First-principles data

finite-field PBEsol predicts that those unreacted O-H bonds that were held in place (3 per cell) around the step O-H* + WF6 → O-WF5* + HF on hydroxylated m-HfO₂(1̄11) surface (OH coverage: 2.3 nm⁻² terminal, 2.3 nm⁻² bridging) (simulation cell of 1.3 nm²) (remark: not checked against measurements; other bonds also changed, which the equation doesn't show; the product may have lower forms; each bond is taken as a local mode) has a total infrared stretching intensity after the reaction step, polarised perpendicular to the surface of 64 km/mol.

finite-field PBEsol gives those unreacted O-H bonds that were held in place (2 per cell) around the step O-H* + SiMe3(OMe) → O-SiMe2(OMe)* + CH4 on amorphous SiO₂ surface carrying 4.1 × 10¹⁴ OH/cm² (simulation cell of 1.5 nm²) (remark: not checked against measurements; one small patch, and a learned potential made the glass; each bond is taken as a local mode) a summed IR stretch intensity (before the step, E ⊥ surface) of 32 km/mol.

finite-field PBEsol gives those unreacted O-H bonds that were held in place (17 per cell) around the step O-H* + O-SiMe2(NMe2)* → (O)2SiMe2* + HNMe2 (earlier: SiMe2(NMe2)2 binds at O-H and loses NMe2 as HNMe2) on hydroxylated α-Al₂O₃(0001) (15.3 bridging OH/nm²) (simulation cell of 1.4 nm²) (remark: not checked against measurements; the product may have lower forms; each bond is taken as a local mode) a total infrared stretching intensity after the reaction step, polarised perpendicular to the surface of 79 km/mol.

finite-field PBEsol gives those unreacted Si-H bonds that were held in place (14 per cell) around the step Cl* + H* → HCl(g) (with one atom from each of two neighbouring top atoms that aren't dimerised (SiH-Cl and SiH-H); each site atom also has an outer H) on otherwise H-covered Si(001)-2×1 (2.4 nm² cell) (remark: not checked against measurements; each bond is taken as a local mode) a summed IR stretch intensity (before the step, E ⊥ surface) of 167 km/mol.

finite-field PBEsol predicts that those unreacted O-H bonds that were held in place (4 per cell) around the step O-H* + O-ZnEt* → (O)2Zn* + C2H6 (earlier: ZnEt2 binds at O-H and loses Et as C2H6) on amorphous InGaZnO₄ surface carrying 6.9 × 10¹⁴ OH/cm² (simulation cell of 1.2 nm²) (remark: not checked against measurements; one small patch, and a learned potential made the glass; each bond is taken as a local mode) has a summed IR stretch intensity (before the step, E ⊥ surface) of 28 km/mol.